- ZnBr3Cl (space group C2/c): r²SCAN ion-clamped dielectric constant (r²SCAN) 4.34
- NaBaP (space group P-62m): r2SCANh calculated Eg (direct) 1.71 eV, crystal density 3.72 g cm⁻³